First-principles data

Compound; Case; Method; Remark; Result
amorphous MoO₃ with 4.1 OH/nm² (model of the native oxide on Mo); "reaction O-[C3H9Si]* + MoCl5 → O-MoCl4* + [C3H9Si]Cl at a full inhibitor layer of (dimethylamino)trimethylsilane (bound by SiMe3(NMe2) + H* → SiC3H9* + C2H7N; 2.7 per nm²), 1.46 nm² of surface per supercell"; r2SCAN+rVV10; "an unconfirmed saddle; one patch of a glass that a learned potential made"; "d(Si–Cl) of the reacting pair at the TS 2.67 Å; d(Mo–O) of the reacting pair at the TS 2.19 Å; d(Si–O) of the reacting pair at the TS 2.14 Å; d(Mo–Cl) of the reacting pair at the TS 2.38 Å"
amorphous HfO₂ with 6.7×10¹⁴ OH/cm²; "reaction O-H* + HfCpCl3 → O-Hf(C5H5)Cl2* + HCl (HfCpCl3 = trichloro(cyclopentadienyl)hafnium) at a full inhibitor layer of butanethiol (bound by BuSH + OH* → C4H9S* + H2O; 3.3 per nm²), less one molecule per cell,, supercell area 1.19 nm², p_gas = 10 Pa"; transition-state theory on rev-vdW-DF2//r2SCAN+rVV10; "not checked against measurements; one patch of a glass that a learned potential made; with estimated vibrations"; "log10 of the site-normalized net reaction rate in s⁻¹ at 150 °C, with competing channels neglected 3.6; log10 of the site-normalized net reaction rate in s⁻¹ at 250 °C, with competing channels neglected 3.6; log10 of the site-normalized net reaction rate in s⁻¹ at 350 °C, with competing channels neglected 2.9"
clean (100) surface of TiN; "reaction SiH3(NSi2H6) → SiH2(NSi2H6)* + H* at a full inhibitor layer of butanethiol (bound by BuSH → C4H9S* + ½ H2; 5.6 per nm²), less one molecule per cell,, supercell area 1.78 nm², p_gas = 10 Pa"; transition-state theory on optB88-vdW//r2SCAN+rVV10; "not checked against measurements; the reference layer relaxed to a lower form; with estimated vibrations"; "log10 of the backward rate constant (s⁻¹) at 250 °C 2.6; log10 of the reactive uptake coefficient at 250 °C -18.4"
clean Ru(0001) surface; "H2 adsorbed on a full inhibitor layer of CF3COOH (bound by CF3COOH → C2O2F3* + ½ H2; 6.3 per nm²), 1.57 nm² of surface per supercell"; rev-vdW-DF2//r2SCAN+rVV10; r2SCAN+rVV10 missed its lab check on layers' densities and losses; ΔE_ads for the molecularly adsorbed state (negative = stable) -0.46 eV
amorphous Al₂O₃ bearing 7.2 fluorine atoms per square nanometer; reaction Mo(PhEt)2 → Mo(PhEt)* + PhEt (Mo(PhEt)2 = bis(ethylbenzene)molybdenum), 2.22 nm² of surface per supercell; r2SCAN+rVV10; "a structure isn't fully relaxed; one patch of a glass that a learned potential made; the slab has a lower form"; interatomic distance across the newly formed Mo–F bond in the relaxed product 2.19 Å
amorphous SiO2 with 4.1 OH per nm²; "reaction C10H23Si* + H2 → C10H24Si + H* at a full inhibitor layer of (dimethylamino)dimethyl(octyl)silane (bound by SiMe2(nOct)(NMe2) + H* → SiC10H23* + C2H7N; 2.8 per nm²), 1.45 nm² cell"; r2SCAN+rVV10; "one patch of a glass that a learned potential made; the reference surface relaxed to a lower form; the slab has a lower form"; interatomic distance across the newly formed H–O bond in the relaxed product 0.96 Å
clean W(110) surface; "(tert-butylimido)tris(dimethylamido)tantalum adsorbed on a full inhibitor layer of butanethiol (bound by BuSH → C4H9S* + ½ H2; 6.1 per nm²), less one molecule per cell,, 1.48 nm² of surface per supercell"; r2SCAN+rVV10; "not checked against measurements; the reference layer relaxed to a lower form"; ΔE_ads for the molecularly adsorbed state (negative = stable) -0.74 eV
amorphous Ta₂O₅ with 4.7×10¹⁴ OH/cm²; "MoCl5 adsorbed on a full inhibitor layer of trimethoxy(propyl)silane (bound by Si(nPr)(OMe)3 + H* → SiC5H13O2* + CH4O; 1.6 per nm²), 1.27 nm² of surface per supercell"; HSE06-D3(BJ)//r2SCAN+rVV10; "not checked against measurements; one patch of a glass that a learned potential made; the slab has a lower form"; ΔE_ads for the molecularly adsorbed state (negative = stable) -1.30 eV
bare Mo(110); "bis(cyclopentadienyl)dihydridomolybdenum adsorbed on a full inhibitor layer of acetic acid (bound by AcOH → C2H3O* + O* + ½ H2; 3.9 per nm²), 1.54 nm² cell"; transition-state theory on optB88-vdW//r2SCAN+rVV10; "not checked against measurements; with estimated vibrations"; "activation energy for molecular desorption from the Arrhenius equation at 250 °C 0.85 eV; log10[k_des,mol (s⁻¹)] at 150 °C 6.9; log10[k_des,mol (s⁻¹)] at 250 °C 8.9; log10[k_des,mol (s⁻¹)] at 350 °C 10.2"
amorphous Si3N4 with 4.3 NH2 and 4.3 NH per nm²; reaction N-H* + Ru(EtCp)(NC4H4) → N-Ru(NC4H4)* + EtCpH (Ru(EtCp)(NC4H4) = (ethylcyclopentadienyl)(pyrrolyl)ruthenium), 1.16 nm² cell, gas at 10 Pa; transition-state theory on HSE06-D3(BJ)//r2SCAN+rVV10; "r2SCAN+rVV10 missed its lab check on sticking probabilities; a structure isn't fully relaxed; its edge-sharing tetrahedra may be unusually reactive; one patch of a glass that a learned potential made; the product can fall back, so it assumes a further step that takes 1 s; the slab has a lower form"; "log10 of the site-normalized net reaction rate in s⁻¹ at 350 °C, with competing channels neglected -19.2; log10 of the site-normalized net reaction rate in s⁻¹ at 450 °C, with competing channels neglected -16.0"
distorted cubic TaN(100), bare; dicarbonyl(cyclopentadienyl)(ethyl)ruthenium adsorbed, 1.54 nm² of surface per supercell; transition-state theory on rev-vdW-DF2//r2SCAN+rVV10; "not checked against measurements; a structure isn't fully relaxed; its electronic state is in doubt; the ideal slab's distortion is peculiar to this cell"; "activation energy for molecular desorption from the Arrhenius equation at 250 °C 2.51 eV; log10[k_des,mol (s⁻¹)] at 150 °C -9.8; log10[k_des,mol (s⁻¹)] at 250 °C -4.0; log10[k_des,mol (s⁻¹)] at 350 °C -0.2; log10[k_des,mol (s⁻¹)] at 450 °C 2.6"
bare Cu(111); "TiI4 adsorbed on a full inhibitor layer of aniline (bound by aniline → C6H6N* + ½ H2; 5.4 per nm²), less one molecule per cell,, 1.48 nm² cell"; rev-vdW-DF2//r2SCAN+rVV10; not checked against measurements; ΔE_ads for the molecularly adsorbed state (negative = stable) -0.44 eV